First-principles data

Task: estimate the HSEsol result for Ca on Ga's site next to F on O's site in beta-Ga2O3 [C2/m] (in its lowest form at each charge) (remark: not checked against measurements).
Answer: lowest eigenvalue of the elastic dipole tensor in charge state 0 (positive for lattice expansion) 12.5 eV, intermediate principal elastic dipole component, charge 0 (sign convention: positive = expansive) 14.0 eV and largest principal value of the elastic dipole tensor in charge state 0 (positive for lattice expansion) 17.4 eV

Q: What does harmonic transition-state theory on optB88-vdW//rev-vdW-DF2 give for the surface reaction MoOCl4_ad → MoOCl3_ad + Cl_ad on Si-terminated MoSi2(112) (tetragonal phase) in the presence of 5.6 coadsorbed I per nm² (simulation cell of 1.24 nm² in the surface plane) (remark: the same calculation in rev-vdW-DF2 missed its lab check on clean surfaces' barriers; the surface itself rearranges; the layer rearranges into a higher form than its reference, and a lower one may exist; the search may have missed a lower arrangement of the layer; may be too fast, as any rise to the separated fragments isn't counted)?
A: The log10(k1/s⁻¹), forward step, T = 200 °C is 10.2, the log10(k1/s⁻¹), forward step, T = 300 °C is 10.7 and the log10(k1/s⁻¹), forward step, T = 400 °C is 11.0.

Task: estimate the RPBE//r2SCAN+rVV10 result for initially bare Rh(111), after adsorbing 12.1 N per nm² (0.75 nm² cell) (remark: a rebuilt layer, which a real surface needn't reach; r2SCAN+rVV10 missed its lab check on level shifts; r2SCAN+rVV10's magnetism here may be an artefact).
Answer: work function Φ 5.42 eV and work-function difference, modified minus unmodified surface 0.44 eV

Q: What does r2SCAN ΔSCF on r2SCAN+rVV10 geometries give for a C atom (in C14H17Ru; bonded to 3 C and Ru; one of 2 alike) of reacted Ru(EtCp)2 (split into C14H17Ru (on Ta) and H (on Ta)) on bare Ta(110) (coverage 0.81 per nm²) (remark: its lab check passed, but had no case like this; other products may be lower)?
A: The C 1s BE (vs. EF, one-point calibration to experiment) is 284.57 eV.

Task: estimate the r2SCAN on HSE06 geometries result for the gallium–hydrogen complex (Ga_Si–H_i) in zinc-blende SiGe [F-43m] (an ordered alloy, charge -1, spin 1/2, about Cs symmetry, nucleus: Ga with 4 Ge at 2.40 to 2.41 Å, part of the defect, 4.36 Å from the atom with the most spin) (remark: this charge is never the stable one; probably depends on the cell's size; the isotropic part lacks core polarization; in a test radical the isotropic part was over 25% off the all-electron value).
Answer: isotropic hf interaction constant a of ⁶⁹Ga -3.34 MHz and anisotropic part (A∥ − a_iso)/2 of the ⁶⁹Ga hyperfine interaction -0.70 MHz

Task: estimate the harmonic transition-state theory on RPBE//rev-vdW-DF2 result for the reaction Ru(acac)2(CO)2* → Ru(CH3C(O)CC(CH3)O)(acac)(CO)2* + H* on Al-terminated RuAl(100) precovered with 1.9 CH3CH(CH2)CH3 per nm² (1.61 nm² cell, acac: acetylacetonate) (remark: any barrier to entering the layer is left out; may be too fast, as any rise to the separated fragments isn't counted).
Answer: log10 of the reactive sticking probability at 300 °C, assuming no blocking by the layer -7.8

Task: estimate the optB88-vdW//rev-vdW-DF2 result for the reaction NiCp2* → Ni(Cp)* + (Cp)* on Ni(111) (remark: the same calculation in rev-vdW-DF2 missed its lab check; the path may rise further; only an estimate, as no saddle converged).
Answer: activation energy from the adsorbed reactant 0.55 eV and Ea,app (from the gas-phase reactant) -1.09 eV

Task: estimate the PBEsol result for the band of the bend of OH bonded to Ga (the lower in wavenumber of 2 such; one mode per cell) at the reacting site after the step O-H* + O-AlMe2* → (O)2AlMe* + CH4 (earlier: AlMe3 monomer binds at O-H and loses Me as CH4) on amorphous InGaZnO4 surface model (OH coverage = 6.9 nm⁻²) (lateral cell size 1.2 nm²) (remark: not checked against measurements; one small patch, and a learned potential made the glass; another conformer than in r2SCAN+rVV10; the product may have lower forms).
Answer: infrared band strength per cell for out-of-plane polarisation 24 km/mol